Calculated properties

scalar-relativistic PBE0 gives the isolated neutral Pd–La diatomic system (lowest state found, classical two-body scattering using the repulsive portion of V(R), COM collision energy) (remark: not checked against measurements) a momentum transfer cross-section σmt at a collision energy of 100 eV of 5.07 Å², a momentum transfer cross-section σmt at a collision energy of 300 eV of 3.43 Å², a momentum transfer cross-section σmt at a collision energy of 1000 eV of 2.01 Å² and a momentum transfer cross-section σmt at a collision energy of 3000 eV of 1.09 Å². LC-ωPBE-D3(BJ)/SMD//B3LYP-D4 with no outer waters predicts that the aqueous conversion of [Co(CHO2)(H2O)5]⁺ (octahedral, quartet, ligand bound by 1 carboxyl O) to [Co(CHO2)(H2O)4]⁺ (octahedral, quartet, ligand bound by 2 carboxyl O) (balanced by liquid water; ligand, in any protonation state: formate) (remark: not checked against measurements) has a standard Gibbs energy change at 25 °C of 0.5 kJ/mol. r2SCAN+rVV10 predicts that the band of the symmetric N-H stretch of hydrogen-bonded NH2 bonded to Al (one mode per cell) at the reacting site after the step N-H* + Hf(NMe2)4 → N-Hf(NMe2)3* + HNMe2 on (10-10) face of AlN whose topmost Al atoms each carry one NH2 and whose topmost N atoms each carry one H (cell area 0.9 nm²) (remark: noisy force constants; the product may have lower forms) has a k∥ (Cartesian, interatomic, along the bond) of 39.8 eV/Å². rev-vdW-DF2//PBE0-D3(BJ) gives the gas-phase reaction Co(EtCp)2 → Co + [CH3][CH2][C]1[CH][CH][CH]([CH]2[CH][CH][CH][C]2[CH2][CH3])[CH]1 (remark: the same calculation in ωB97M-V missed its lab check on main-group barriers; the saddle lies below the separated products; a ground state's spin is unsure; a bond opens before this saddle, over an unknown barrier; the products need a change of spin) an enthalpy of activation at 298 K for a single step of 255.0 kJ/mol. r2SCAN+rVV10 predicts that Mg-doped polar orthorhombic HfO2 (Pca2₁) with Mg on 3.12% of cation sites and charge-compensating vacancies on 1.56% of O sites ((111) thin film, in-plane biaxial strain 0%, one Hf31MgO63 quasirandom supercell, homogeneous ferroelectric switching along the polar/spacer layer-exchange path) (remark: not checked against measurements) has a total energy change on polarization reversal with the dopant configuration frozen of 17.8 meV per formula unit, a Ps along c (ΔP/2) of 50.9 μC/cm2 and a spontaneous polarization Ps perpendicular to the film plane of 29.7 μC/cm2. r2SCAN+rVV10 gives the band of the Si-H stretch of SiH bonded to three Si (one mode per cell) at the reacting site after the step SiH4(g) → SiH3* + H* (at two neighbouring top atoms (bare Si and bare Si)) on otherwise hydrogen-terminated Si(111) surface (cell area 1.2 nm²) (remark: the product may have lower forms) a harmonic frequency ω of 2145 1/cm, a fundamental frequency in the Morse oscillator model of 2065 1/cm and a harmonic wavenumber with deuterium substituted for hydrogen of 1542 1/cm. ωB97X-D3(BJ) predicts that the transition state (TS) of C6H5NH2(g) + cyclo[OSiH2OSiH2](g) → C6H5NHSiH2OSiH2OH(g) (singlet path; second reactant: a molecular model of a siloxane ring of two Si; surface modeled: silica) has a distance between the Si and N atoms of the bond being made of 1.90 Å and a Mayer bond order (MBO) of the Si–N bond being formed of 0.73. r2SCAN+rVV10 gives the reaction O(surface) + 1/2 S2(g) → S(surface) + 1/2 O2(g) on initially bare wurtzite ZnO(10-10), after replacing 0.7 O per nm² by S (1.34 nm² cell) (remark: not checked against measurements) a cumulative average reaction energy up to this coverage, starting from zero of 0.44 eV. a collision-limit estimate on CCSD(T)//PBE0-D3(BJ) with Lindemann falloff gives the gas-phase reaction ZnCl2 → ZnCl + Cl (remark: not checked against measurements) an upper-limit log10 k (k in s⁻¹) at 300 °C with 100 Pa of N2 as bath gas of -27.8. r2SCAN with HSE06 band edges predicts that the Si_Al defect in zinc blende AlAs [F-43m] (Δμi = 0 for all elements, relative to the elemental phases) (remark: not checked against measurements) has a formation energy with the Fermi level at midgap of 1.32 eV and a lowest-formation-energy charge state at midgap of 1 e. r2SCAN ΔSCF gives a Zn atom (neighbours O at 1.95, 1.98, 2.04 and 2.08 Å; nearest metal Ga at 3.18 Å) in a-InGaZnO4 cooled at a rate of 3 × 10¹² K/s (no defects, quench #8) (remark: not checked against measurements; a learned potential made the glass) a core-electron binding energy shift ΔCEBE of Zn 2p from the Zn mean in the defect-free film of 0.13 eV. HSE06 gives interstitial H in amorphous In-Ga-Zn oxide (In:Ga:Zn = 2:1:2) (Fermi level at the conduction band minimum, against ½H2) (remark: a learned potential made the glass; not checked against measurements) a SD of E_form over sites (charge state +1) of 0.23 eV and an intersite standard deviation of the energy of formation at charge -1 (hydride centres only at charge -1) of 0.30 eV.